Calculated properties

formula & symmetry & case & method & remark & result \\
\hline
Lu3Mg2GaGe2O12 & I41/a & - & r2SCAN & - & volume 11.4 Å³ per atom \\
KRh2Sb2 & Pnma & - & r2SCAN+rVV10 & another defect is cheaper & energy of the cheapest swap of two unlike atoms 2.70 eV \\
CaIr2P2 & P3221 & - & HSE06 & - & computed band gap 0.72 eV \\
KIrPtGeAs & Imm2 & - & r2SCAN & - & density 8.66 g/cm³; energy above competing phases 53 meV/atom; cohesive energy 4.56 eV/atom; states at Fermi level 0.27 per eV per atom \\
TiWC2 & P63/mmc & (10-11) surface plane & r2SCAN & - & surface energy 2.98 J/m² \\
ZnAu2O4 & I41/amd & - & HSE06+D3 & - & magnetic moment 0.00 μB per atom \\
TiTaAl2 & P4/mmm & (111) surface plane & r2SCAN & - & surface energy 1.98 J/m² \\
Ti8N8H & F-43m & non-spin-polarized & r2SCAN & - & computed band gap 0.00 eV \\
BaGeAs2O6 & Pa-3 & (110) surface plane & r2SCAN & - & surface energy 0.37 J/m² \\
Sr7Pb2Ta2N6 & C2 & - & r2SCAN & - & formation energy -1.12 eV per atom \\
MgZnGaS3Cl & Pc & - & DD-RSH-CAM with spin-orbit coupling & - & computed excess of the least direct gap over the band gap by DD-RSH-CAM 0.00 eV \\
Li2HgGeO4 & Pmn21 & - & r2SCAN & - & bulk modulus 82 GPa \\
Zr2SnO5 & C2/c & - & HSE06 & - & computed band gap 3.35 eV \\
Co3Al2Si & P-3m1 & (10-10) surface plane & r2SCAN & - & surface energy 2.38 J/m² \\
CsSb4O6I & P6/mmm & - & the study of doping limits (r2SCAN, against HSE06's band edges) & - & n-type doping limit below the conduction-band bottom 0.40 eV \\
Y2MgPo4 & Pnma & - & r2SCAN+rVV10 & - & formation energy -1.13 eV per atom \\
BiNi2ScO6 & R3 & - & HSE06 & - & formation energy -1.73 eV per atom \\
Cu4TiS4 & R3m & - & HSE06 & - & computed band gap 1.64 eV \\
SrSn2Bi & P4/mmm & (101) surface & r2SCAN+rVV10 & - & surface energy 0.57 J/m² \\
Ni11Fe2O14 & P-1 & - & r2SCAN+U & - & formation energy -1.29 eV per atom \\
yttrium(III) selenide & Immm & - & r2SCAN & - & formation energy -2.19 eV per atom \\
thulium(III) iodide & Cmcm & - & HSE06 & 4f levels left out & computed least direct gap 2.95 eV; computed band gap with spin-orbit coupling 2.57 eV \\
Rb8AuMo8Sb7O48 & C2 & - & r2SCAN & - & computed band gap 1.77 eV \\
Sr2CdS3 & P2/m & (11-3) surface plane & r2SCAN+rVV10 & - & surface energy 0.59 J/m² \\